DFT results

OH-terminated α-cristobalite SiO2(101) bearing 4.9 single Si–OH groups per square nanometer, C atom (in C4H10AlO; bonded to 3 H and C; one of 2 alike) of the adsorbed product of the step O-H* + AlMe2(OiPr) → O-AlMe(OiPr)* + CH4, coverage 0.61 per nm² by PBEsol ΔSCF on r2SCAN+rVV10 geometries (remark: its lab check passed, but had no case like this; the product may have lower forms) -> core-level C 1s binding energy (from the vacuum level of the adsorbate-free surface, calibrated to one measured line) 289.86 eV